Computed values

Calculations on PtGe2 (110) (space group #58) (thickness t = 4.2 Å) with HSEsol yield an electronic DOS in a window of about ±0.4 eV centered on the Fermi energy of 0.591 states/eV per atom.